First-principles data

- helium–sodium neutral-atom pair in isolation, lowest electronic state found, unrestricted calculation: scalar-relativistic r2SCAN number of spin-up minus spin-down electrons with the atoms 2 Å apart 1, number of spin-up minus spin-down electrons with the atoms 2.2 Å apart 1, number of spin-up minus spin-down electrons with the atoms 2.4 Å apart 1, number of spin-up minus spin-down electrons with the atoms 2.6 Å apart 1, number of spin-up minus spin-down electrons with the atoms 2.8 Å apart 1, number of spin-up minus spin-down electrons with the atoms 3 Å apart 1
- chromium–gallium neutral-atom pair in isolation, lowest electronic state found, unrestricted calculation: scalar-relativistic r2SCAN number of spin-up minus spin-down electrons with the atoms 1.2 Å apart 3, number of spin-up minus spin-down electrons with the atoms 2.4 Å apart 5
- an isolated pair of neutral Ge and Tc atoms, lowest electronic state found, spin-unrestricted: scalar-relativistic PBE0 (remark: unlike r2SCAN's) number of spin-up minus spin-down electrons with the atoms 1.5 Å apart 3
- lithium–zinc neutral-atom pair in isolation, lowest electronic state found, unrestricted calculation: scalar-relativistic r2SCAN number of spin-up minus spin-down electrons with the atoms 0.07 Å apart 3, number of spin-up minus spin-down electrons with the atoms 0.1 Å apart 3, number of spin-up minus spin-down electrons with the atoms 0.125 Å apart 3, number of spin-up minus spin-down electrons with the atoms 0.15 Å apart 3, number of spin-up minus spin-down electrons with the atoms 0.2 Å apart 3, number of spin-up minus spin-down electrons with the atoms 0.25 Å apart 3
- argon–iron neutral-atom pair in isolation, lowest electronic state found, unrestricted calculation: scalar-relativistic r2SCAN number of spin-up minus spin-down electrons with the atoms 0.2 Å apart 0.00, number of spin-up minus spin-down electrons with the atoms 0.25 Å apart 0.00, number of spin-up minus spin-down electrons with the atoms 0.3 Å apart 0.00, number of spin-up minus spin-down electrons with the atoms 0.35 Å apart 0.00, number of spin-up minus spin-down electrons with the atoms 0.4 Å apart 0.00, number of spin-up minus spin-down electrons with the atoms 0.45 Å apart 0.00
- an isolated pair of neutral As and Cs atoms, lowest electronic state found, spin-unrestricted: scalar-relativistic r2SCAN number of spin-up minus spin-down electrons with the atoms 0.8 Å apart 0.00, number of spin-up minus spin-down electrons with the atoms 0.9 Å apart 0.00, number of spin-up minus spin-down electrons with the atoms 1 Å apart 0.00, number of spin-up minus spin-down electrons with the atoms 1.1 Å apart 0.00, number of spin-up minus spin-down electrons with the atoms 1.2 Å apart 0.00, number of spin-up minus spin-down electrons with the atoms 1.3 Å apart 0.00
- neutral atomic oxygen in the gas phase, lowest-energy spin-unrestricted solution found: scalar-relativistic r2SCAN net number of unpaired spins 2, highest occupied orbital energy -7.90 eV
- gallium–barium neutral-atom pair in isolation, lowest electronic state found, unrestricted calculation: scalar-relativistic Hartree-Fock (remark: unlike r2SCAN's) number of spin-up minus spin-down electrons with the atoms 0.3 Å apart 3, number of spin-up minus spin-down electrons with the atoms 0.4 Å apart 3, number of spin-up minus spin-down electrons with the atoms 2 Å apart 3, number of spin-up minus spin-down electrons with the atoms 2.2 Å apart 3
- an isolated pair of neutral S and Ru atoms, lowest electronic state found, spin-unrestricted: scalar-relativistic r2SCAN number of spin-up minus spin-down electrons with the atoms 0.7 Å apart 0.00, number of spin-up minus spin-down electrons with the atoms 0.8 Å apart 2, number of spin-up minus spin-down electrons with the atoms 0.9 Å apart 2, number of spin-up minus spin-down electrons with the atoms 1 Å apart 2, number of spin-up minus spin-down electrons with the atoms 1.1 Å apart 2, number of spin-up minus spin-down electrons with the atoms 1.2 Å apart 2
- an isolated pair of neutral As and Te atoms, lowest electronic state found, spin-unrestricted: scalar-relativistic r2SCAN number of spin-up minus spin-down electrons with the atoms 0.3 Å apart 1, number of spin-up minus spin-down electrons with the atoms 0.35 Å apart 1, number of spin-up minus spin-down electrons with the atoms 0.45 Å apart 5, number of spin-up minus spin-down electrons with the atoms 0.5 Å apart 3, number of spin-up minus spin-down electrons with the atoms 0.6 Å apart 3, number of spin-up minus spin-down electrons with the atoms 0.7 Å apart 3
- an isolated pair of neutral K and La atoms, lowest electronic state found, spin-unrestricted: scalar-relativistic PBE0 (remark: unlike r2SCAN's) number of spin-up minus spin-down electrons with the atoms 0.35 Å apart 4, number of spin-up minus spin-down electrons with the atoms 0.4 Å apart 2, number of spin-up minus spin-down electrons with the atoms 1.5 Å apart 2
- iron–silver neutral-atom pair in isolation, lowest electronic state found, unrestricted calculation: scalar-relativistic r2SCAN number of spin-up minus spin-down electrons with the atoms 0.35 Å apart 1, number of spin-up minus spin-down electrons with the atoms 0.4 Å apart 1, number of spin-up minus spin-down electrons with the atoms 0.45 Å apart 1, number of spin-up minus spin-down electrons with the atoms 0.5 Å apart 3, number of spin-up minus spin-down electrons with the atoms 0.6 Å apart 3, number of spin-up minus spin-down electrons with the atoms 0.7 Å apart 3
- silicon–tungsten neutral-atom pair in isolation, lowest electronic state found, unrestricted calculation: scalar-relativistic r2SCAN number of spin-up minus spin-down electrons with the atoms 0.25 Å apart 0.00, number of spin-up minus spin-down electrons with the atoms 0.3 Å apart 0.00, number of spin-up minus spin-down electrons with the atoms 0.35 Å apart 0.00, number of spin-up minus spin-down electrons with the atoms 0.4 Å apart 0.00, number of spin-up minus spin-down electrons with the atoms 0.5 Å apart 0.00, number of spin-up minus spin-down electrons with the atoms 0.6 Å apart 0.00
- chlorine–lutetium neutral-atom pair in isolation, lowest electronic state found, unrestricted calculation: scalar-relativistic ωB97M-V (remark: unlike r2SCAN's) number of spin-up minus spin-down electrons with the atoms 1 Å apart 2
- indium–rhenium neutral-atom pair in isolation, lowest electronic state found, unrestricted calculation: scalar-relativistic MP2 (remark: unlike r2SCAN's) number of spin-up minus spin-down electrons with the atoms 1.1 Å apart 0.00, number of spin-up minus spin-down electrons with the atoms 1.2 Å apart 0.00, number of spin-up minus spin-down electrons with the atoms 1.4 Å apart 0.00
- sodium–manganese neutral-atom pair in isolation, lowest electronic state found, unrestricted calculation: scalar-relativistic r2SCAN (remark: spin-contaminated, so the true ground state's may differ) number of spin-up minus spin-down electrons with the atoms 1.4 Å apart 4, number of spin-up minus spin-down electrons with the atoms 1.5 Å apart 4, number of spin-up minus spin-down electrons with the atoms 1.6 Å apart 4, number of spin-up minus spin-down electrons with the atoms 1.8 Å apart 4, number of spin-up minus spin-down electrons with the atoms 2 Å apart 4, number of spin-up minus spin-down electrons with the atoms 2.2 Å apart 4
- an isolated pair of neutral Sr and Zr atoms, lowest electronic state found, spin-unrestricted: scalar-relativistic MP2 (remark: unlike r2SCAN's) number of spin-up minus spin-down electrons with the atoms 1.2 Å apart 4, number of spin-up minus spin-down electrons with the atoms 1.8 Å apart 0.00, number of spin-up minus spin-down electrons with the atoms 2 Å apart 0.00, number of spin-up minus spin-down electrons with the atoms 2.2 Å apart 0.00
- sodium–tellurium neutral-atom pair in isolation, lowest electronic state found, unrestricted calculation: scalar-relativistic Hartree-Fock (remark: unlike r2SCAN's) number of spin-up minus spin-down electrons with the atoms 0.3 Å apart 1
- chromium–silver neutral-atom pair in isolation, lowest electronic state found, unrestricted calculation: scalar-relativistic r2SCAN number of spin-up minus spin-down electrons with the atoms 0.7 Å apart 3, number of spin-up minus spin-down electrons with the atoms 0.8 Å apart 3, number of spin-up minus spin-down electrons with the atoms 0.9 Å apart 3, number of spin-up minus spin-down electrons with the atoms 1 Å apart 3, number of spin-up minus spin-down electrons with the atoms 1.1 Å apart 3, number of spin-up minus spin-down electrons with the atoms 1.2 Å apart 3
- an isolated pair of neutral He and Mo atoms, lowest electronic state found, spin-unrestricted: scalar-relativistic r2SCAN number of spin-up minus spin-down electrons with the atoms 2.2 Å apart 6, number of spin-up minus spin-down electrons with the atoms 2.4 Å apart 6, number of spin-up minus spin-down electrons with the atoms 2.6 Å apart 6, number of spin-up minus spin-down electrons with the atoms 2.8 Å apart 6, number of spin-up minus spin-down electrons with the atoms 3 Å apart 6
- sodium–cadmium neutral-atom pair in isolation, lowest electronic state found, unrestricted calculation: scalar-relativistic Hartree-Fock (remark: unlike r2SCAN's) number of spin-up minus spin-down electrons with the atoms 0.5 Å apart 3, number of spin-up minus spin-down electrons with the atoms 0.7 Å apart 3
- an isolated pair of neutral Zr and Xe atoms, lowest electronic state found, spin-unrestricted: scalar-relativistic LDA (remark: unlike r2SCAN's) number of spin-up minus spin-down electrons with the atoms 2.2 Å apart 2, number of spin-up minus spin-down electrons with the atoms 2.4 Å apart 2
- an isolated pair of neutral C and Mn atoms, lowest electronic state found, spin-unrestricted: scalar-relativistic ωB97M-V (remark: unlike r2SCAN's) number of spin-up minus spin-down electrons with the atoms 0.7 Å apart 1
- an isolated pair of neutral P and Y atoms, lowest electronic state found, spin-unrestricted: scalar-relativistic CCSD(T) (remark: unlike r2SCAN's) number of spin-up minus spin-down electrons with the atoms 1.2 Å apart 0.00, number of spin-up minus spin-down electrons with the atoms 1.3 Å apart 0.00, number of spin-up minus spin-down electrons with the atoms 1.5 Å apart 0.00
- lithium–manganese neutral-atom pair in isolation, lowest electronic state found, unrestricted calculation: scalar-relativistic PBE0 (remark: unlike r2SCAN's) number of spin-up minus spin-down electrons with the atoms 2.4 Å apart 6
- molybdenum–cadmium neutral-atom pair in isolation, lowest electronic state found, unrestricted calculation: scalar-relativistic ωB97M-V (remark: unlike r2SCAN's) number of spin-up minus spin-down electrons with the atoms 1.4 Å apart 2, number of spin-up minus spin-down electrons with the atoms 1.5 Å apart 2, number of spin-up minus spin-down electrons with the atoms 1.8 Å apart 4
- an isolated pair of neutral N and O atoms, lowest electronic state found, spin-unrestricted: scalar-relativistic LDA (remark: unlike r2SCAN's) number of spin-up minus spin-down electrons with the atoms 0.15 Å apart 1
- an isolated pair of neutral Sc and La atoms, lowest electronic state found, spin-unrestricted: scalar-relativistic r2SCAN number of spin-up minus spin-down electrons with the atoms 0.35 Å apart 2, number of spin-up minus spin-down electrons with the atoms 0.4 Å apart 2, number of spin-up minus spin-down electrons with the atoms 0.45 Å apart 4, number of spin-up minus spin-down electrons with the atoms 0.5 Å apart 2, number of spin-up minus spin-down electrons with the atoms 0.6 Å apart 2, number of spin-up minus spin-down electrons with the atoms 0.7 Å apart 0.00
- phosphorus–germanium neutral-atom pair in isolation, lowest electronic state found, unrestricted calculation: scalar-relativistic r2SCAN number of spin-up minus spin-down electrons with the atoms 1.1 Å apart 1, number of spin-up minus spin-down electrons with the atoms 1.2 Å apart 1, number of spin-up minus spin-down electrons with the atoms 1.3 Å apart 1, number of spin-up minus spin-down electrons with the atoms 1.4 Å apart 1, number of spin-up minus spin-down electrons with the atoms 1.5 Å apart 1, number of spin-up minus spin-down electrons with the atoms 1.6 Å apart 1
- aluminum–cesium neutral-atom pair in isolation, lowest electronic state found, unrestricted calculation: scalar-relativistic r2SCAN number of spin-up minus spin-down electrons with the atoms 1.2 Å apart 2, number of spin-up minus spin-down electrons with the atoms 1.3 Å apart 2, number of spin-up minus spin-down electrons with the atoms 1.4 Å apart 2, number of spin-up minus spin-down electrons with the atoms 1.5 Å apart 2, number of spin-up minus spin-down electrons with the atoms 1.6 Å apart 2, number of spin-up minus spin-down electrons with the atoms 1.8 Å apart 2
- sulfur–krypton neutral-atom pair in isolation, lowest electronic state found, unrestricted calculation: scalar-relativistic CCSD(T) (remark: unlike r2SCAN's) number of spin-up minus spin-down electrons with the atoms 2.4 Å apart 0.00
- gallium–cadmium neutral-atom pair in isolation, lowest electronic state found, unrestricted calculation: scalar-relativistic ωB97M-V (remark: unlike r2SCAN's) number of spin-up minus spin-down electrons with the atoms 1.4 Å apart 1